Simulation summary

BrClI2MgNa2 (space group Immm); r²SCAN (remark: without LO-TO splitting); highest Γ-point phonon frequency: 347 cm-1
NbTaV4 (space group F-43m), constrained to the ZrNbV4 lattice; HSE (remark: without LO-TO splitting); highest Γ-point phonon frequency: 273 cm-1